Calculated properties

protonolysis reaction SiClI<sub>2</sub>CH<sub>3</sub>(g) + HI(g) → SiClI<sub>3</sub>(g) + CH<sub>4</sub>(g) | PW6B95-D3(BJ)//ωB97X-D3(BJ) | reaction enthalpy at 298 K: -62.6 kJ/mol
protonolysis reaction MoO<sub>2</sub>I<sub>2</sub>(g) + H<sub>2</sub>O<sub>2</sub>(g) → MoO<sub>2</sub>(OOH)I(g) + HI(g) | r2SCAN-D4//ωB97X-D3(BJ) (remark: the same calculation in ωB97M-V missed its lab check on transition metals' reaction enthalpies) | reaction enthalpy at 298 K: 5.5 kJ/mol
gas-phase abstraction from VCl<sub>4</sub> by SiCl<sub>3</sub> to form VCl<sub>3</sub> and SiCl<sub>4</sub> | r2SCAN-D4//ωB97X-D3(BJ) (remark: the same calculation in ωB97M-V missed its lab check on transition metals' reaction enthalpies) | reaction enthalpy at 298 K: -112.3 kJ/mol
protonolysis reaction ZrCl<sub>4</sub>(g) + CH<sub>3</sub>SH(g) → Zr(CH<sub>3</sub>S)Cl<sub>3</sub>(g) + HCl(g) | PBE0-D3(BJ)//ωB97X-D3(BJ) (remark: the same calculation in ωB97M-V missed its lab check on transition metals' reaction enthalpies) | reaction enthalpy at 298 K: 57.2 kJ/mol
protonolysis reaction Al(CH<sub>3</sub>)F<sub>2</sub>(g) + HF(g) → AlF<sub>3</sub>(g) + CH<sub>4</sub>(g) | CCSD(T)//ωB97X-D3(BJ) | reaction enthalpy at 298 K: -165.3 kJ/mol
bimolecular gas-phase addition step HCOOH + MoO<sub>2</sub>Cl<sub>2</sub> → MoO(HCOO)(OH)Cl<sub>2</sub> | r2SCAN-D4//ωB97X-D3(BJ) (remark: not checked against measurements) | reaction enthalpy at 298 K: -10.8 kJ/mol
gas-phase reaction MoO2Br2 + Si(OH)3(Si(OH)3) → MoO2(Si(OH)3)Br + SiBr(OH)3, second reactant: a molecular model of an oxygen vacancy, which is an Si-Si bond; surface modeled: silica | PBE0-D3(BJ)//ωB97X-D3(BJ) (remark: not checked against measurements; a species has a lower, rearranged form) | reaction enthalpy at 298 K: 11.8 kJ/mol
gas-phase oxidative addition of CH<sub>3</sub>OH to Ir(CH<sub>2</sub>CHCH<sub>2</sub>)(CO)<sub>2</sub> to form IrH(CH<sub>2</sub>CHCH<sub>2</sub>)(CH<sub>3</sub>O)(CO)<sub>2</sub> | PBE0-D3(BJ)//ωB97X-D3(BJ) (remark: the same calculation in ωB97M-V missed its lab check on transition metals' reaction enthalpies) | reaction enthalpy at 298 K: 23.6 kJ/mol
gas-phase protolysis TiCpCl3 + HCOOH → Ti(HCOO)Cl3 + CpH | PW6B95-D3(BJ)//ωB97X-D3(BJ) (remark: the same calculation in ωB97M-V missed its lab check on transition metals' reaction enthalpies) | reaction enthalpy at 298 K: 60.6 kJ/mol
protonolysis reaction Hf(NH<sub>2</sub>)<sub>3</sub>I(g) + NH<sub>3</sub>(g) → Hf(NH<sub>2</sub>)<sub>4</sub>(g) + HI(g) | CCSD(T)//ωB97X-D3(BJ) (remark: the same calculation in ωB97M-V missed its lab check on transition metals' reaction enthalpies) | reaction enthalpy at 298 K: 99.2 kJ/mol
bimolecular gas-phase exchange WHCl<sub>4</sub> + BH<sub>3</sub> → WH<sub>2</sub>Cl<sub>3</sub> + BH<sub>2</sub>Cl | CCSD(T)//ωB97X-D3(BJ) (remark: not checked against measurements; a structure keeps a stray imaginary mode; strong spin-orbit coupling is left out) | reaction enthalpy at 298 K: -25.7 kJ/mol
the gas-phase ligand exchange SiH2(CH3)2 + SiH4 → SiH3CH3 + SiH3CH3 | PW6B95-D3(BJ)//ωB97X-D3(BJ) (remark: not checked against measurements) | reaction enthalpy at 298 K: 1.9 kJ/mol
gas-phase reaction CH3CH2N(CH3)CH3 → CH3CH2NCH3 + CH3 | CCSD(T)//PBE0-D3(BJ) (remark: not checked against measurements) | reaction enthalpy at 298 K: 322.9 kJ/mol
gas-phase ligand exchange Ta((CH3)3CN)(N(CH3)2)3 + AlH(CH3)2 → TaH((CH3)3CN)(N(CH3)2)2 + Al(N(CH3)2)(CH3)2 | r2SCAN-D4//ωB97X-D3(BJ) (remark: not checked against measurements) | reaction enthalpy at 298 K: -5.3 kJ/mol
bimolecular gas-phase exchange TaH<sub>3</sub>F<sub>2</sub> + BH<sub>3</sub> → TaH<sub>4</sub>F + BH<sub>2</sub>F | r2SCAN-D4//ωB97X-D3(BJ) (remark: not checked against measurements) | reaction enthalpy at 298 K: 90.4 kJ/mol
protonolysis reaction YCl<sub>3</sub>(g) + HCOOH(g) → Y(HCOO)Cl<sub>2</sub>(g) + HCl(g) | r2SCAN-D4//ωB97X-D3(BJ) (remark: the same calculation in ωB97M-V missed its lab check on transition metals' reaction enthalpies) | reaction enthalpy at 298 K: -50.6 kJ/mol
gas-phase reaction MoH2Cp2 + Si(OOH)(OSiH3)3 → MoH(OOSi(OSiH3)3)Cp2 + H2, second reactant: a molecular model of a hydroperoxide; surface modeled: silica | PW6B95-D3(BJ)//ωB97X-D3(BJ) (remark: not checked against measurements) | reaction enthalpy at 298 K: -48.3 kJ/mol
gas-phase oxidative addition of H<sub>2</sub> to MoI<sub>4</sub> to form MoH<sub>2</sub>I<sub>4</sub> | PBE0-D3(BJ)//ωB97X-D3(BJ) (remark: the same calculation in ωB97M-V missed its lab check on transition metals' reaction enthalpies) | reaction enthalpy at 298 K: 100.0 kJ/mol
protonolysis reaction Nb(OH)F₄(g) + H₂O(g) → Nb(OH)₂F₃(g) + HF(g) | PBE0-D3(BJ)//ωB97X-D3(BJ) (remark: the same calculation in ωB97M-V missed its lab check on transition metals' reaction enthalpies) | reaction enthalpy at 298 K: 29.6 kJ/mol
protonolysis reaction In(NH<sub>2</sub>)Cl<sub>2</sub>(g) + NH<sub>3</sub>(g) → In(NH<sub>2</sub>)<sub>2</sub>Cl(g) + HCl(g) | r2SCAN-D4//ωB97X-D3(BJ) | reaction enthalpy at 298 K: 100.1 kJ/mol
gas-phase reaction CH3CH2NCH2 → CH2NCH2 + CH3 | optB88-vdW//PBE0-D3(BJ) (remark: not checked against measurements) | reaction enthalpy at 298 K: 304.5 kJ/mol
gas-phase ligand exchange MgCp2 + AlH3 → MgHCp + AlH2Cp | PBE0-D3(BJ)//ωB97X-D3(BJ) (remark: not checked against measurements) | reaction enthalpy at 298 K: 50.7 kJ/mol
oxidative addition reaction RuCl₂(CO)₂ + CH₄ → RuH(CH₃)Cl₂(CO)₂ in the gas phase | PW6B95-D3(BJ)//ωB97X-D3(BJ) (remark: the same calculation in ωB97M-V missed its lab check on transition metals' reaction enthalpies; a species has a lower, rearranged form) | reaction enthalpy at 298 K: 90.2 kJ/mol
protonolysis reaction Mo(OH)<sub>3</sub>Cl<sub>2</sub>(g) + H<sub>2</sub>O(g) → Mo(OH)<sub>4</sub>Cl(g) + HCl(g) | CCSD(T)//ωB97X-D3(BJ) (remark: the same calculation in ωB97M-V missed its lab check on transition metals' reaction enthalpies) | reaction enthalpy at 298 K: 11.8 kJ/mol
gas-phase reaction Mo(MeCp)(CO)(NO) + SiH3NHSiH3 → MoH(N(SiH3)2)(MeCp)(CO)(NO), second reactant: a molecular model of an imide bridge; surface modeled: silicon nitride | r2SCAN-D4//ωB97X-D3(BJ) (remark: not checked against measurements; the path may end in a higher isomer of the product) | reaction enthalpy at 298 K: -98.8 kJ/mol
protonolysis reaction WF<sub>6</sub>(g) + CH<sub>3</sub>CH<sub>2</sub>OH(g) → W(CH<sub>3</sub>CH<sub>2</sub>O)F<sub>5</sub>(g) + HF(g) | ωB97M-V//ωB97X-D3(BJ) (remark: this method missed its lab check on transition metals' reaction enthalpies) | reaction enthalpy at 298 K: -19.1 kJ/mol | Gibbs energy of reaction at 100 °C and 1 bar: -19.9 kJ/mol | Gibbs energy of reaction at 200 °C and 1 bar: -19.3 kJ/mol | Gibbs energy of reaction at 300 °C and 1 bar: -18.7 kJ/mol | Gibbs energy of reaction at 400 °C and 1 bar: -18.1 kJ/mol
bimolecular gas-phase exchange MoH(O)<sub>2</sub>F + SiH<sub>4</sub> → MoH<sub>2</sub>(O)<sub>2</sub> + SiH<sub>3</sub>F | r2SCAN-D4//ωB97X-D3(BJ) (remark: not checked against measurements) | reaction enthalpy at 298 K: 38.2 kJ/mol
protonolysis reaction Sn(CH<sub>3</sub>)<sub>3</sub>I(g) + HI(g) → Sn(CH<sub>3</sub>)<sub>2</sub>I<sub>2</sub>(g) + CH<sub>4</sub>(g) | CCSD(T)//ωB97X-D3(BJ) | reaction enthalpy at 298 K: -127.2 kJ/mol
gas-phase metathesis reaction Ta(N(CH<sub>3</sub>)<sub>2</sub>)5 + Si<sub>2</sub>H<sub>6</sub> ⟶ TaH(N(CH<sub>3</sub>)<sub>2</sub>)4 + CH<sub>3</sub>N(CH<sub>3</sub>)SiH<sub>2</sub>SiH<sub>3</sub> | PBE0-D3(BJ)//ωB97X-D3(BJ) (remark: not checked against measurements) | reaction enthalpy at 298 K: 22.5 kJ/mol
the gas-phase reaction Hf(CH3O)(MeCp)2(CH3) + cyclo[OSiH2OSiH2] → Hf(OSiH2OSiH2(cyclo[C(CH3)CHCHCHCH]))(CH3O)(MeCp)(CH3), second reactant: a molecular model of a siloxane ring of two Si; surface modeled: silica | PW6B95-D3(BJ)//ωB97X-D3(BJ) (remark: not checked against measurements) | reaction enthalpy at 298 K: -59.0 kJ/mol
bimolecular gas-phase exchange SiH<sub>2</sub>ClCH<sub>3</sub> + BH<sub>3</sub> → SiH<sub>3</sub>Cl + BH<sub>2</sub>CH<sub>3</sub> | CCSD(T)//ωB97X-D3(BJ) (remark: not checked against measurements) | reaction enthalpy at 298 K: -1.9 kJ/mol
the gas-phase oxidative addition PtCl2(CO)2 + HI → PtHCl2I(CO)2 | PBE0-D3(BJ)//ωB97X-D3(BJ) (remark: the same calculation in ωB97M-V missed its lab check on transition metals' reaction enthalpies) | reaction enthalpy at 298 K: 64.8 kJ/mol